## hydroxylated α-Al<sub>2</sub>O<sub>3</sub>(0001) (15.3 bridging OH/nm²), F atom (bonded to B; accepting 2 H bonds from O; one of 3 alike) of intact adsorbed BF3, θ = 0.73 nm⁻²
r2SCAN+rVV10 results
bond distance R(F–B): 1.39 angstrom
minimum H-to-acceptor distance in H-bonds accepted from oxygen donors: 2.16 angstrom
height h above the top non-H atom of the adsorbate-free slab: 2.2 angstrom

## amorphous SiO<sub>2</sub> with a surface Si-CH<sub>3</sub> density of 4.1 nm⁻², F atom (in BF2; bonded to B; one of 2 alike) of reacted BF3 (split into CH3BF2 (with CH3 from the slab, with no bond to the surface) and F (on Si)), θ = 0.69 nm⁻²
r2SCAN+rVV10 results
remark: one small patch, and a learned potential made the glass; other products may be lower
bond distance R(F–B): 1.33 angstrom
height h above the top non-H atom of the adsorbate-free slab: -1.5 angstrom

## bare a-InGaZnO<sub>4</sub>, F atom (bonded to B, and to Zn of the surface) of intact adsorbed BF3, θ = 0.86 nm⁻²
r2SCAN+rVV10 results
remark: one small patch, and a learned potential made the glass
bond distance R(F–B): 1.54 angstrom
F–Zn bond length to the surface: 2.02 angstrom
height h above the top non-H atom of the adsorbate-free slab: 0.0 angstrom

## HfO<sub>2</sub>(-111) (monoclinic, hydroxylated, 2.3 terminal OH nm⁻² + 2.3 bridging OH nm⁻²), F atom (bonded to B, and to Hf of the surface; one of 2 alike) of intact adsorbed BF3, θ = 0.76 nm⁻²
r2SCAN+rVV10 results
bond distance R(F–B): 1.45 angstrom
F–Hf bond length to the surface: 2.30 angstrom
height h above the top non-H atom of the adsorbate-free slab: 0.4 angstrom

## gaseous boron trifluoride (BF3), F atom (bonded to B; one of 3 alike), molecule in vacuo
r2SCAN+rVV10 results
bond distance R(F–B): 1.31 angstrom